DFT-HSE06 run on BiSbS3 (201) surface (space group Pnma, No. 62), terminated by S over Bi, from the bulk band edges finished: E_vac − E_VBM = 5.91 eV
r2SCAN+U run on Sr2Mo0.25Ru0.75O4 (space group I4/mmm, No. 139), random alloy (remark: One of its two starts of the spins gave no result, and may have been far lower, so its energies are only upper limits) finished: average sphere-integrated spin moment magnitude per Ru atom = 0.92 Bohr magnetons, average sphere-integrated spin moment magnitude per Mo atom = 0.54 Bohr magnetons, average sphere-integrated spin moment magnitude per O atom = 0.08 Bohr magnetons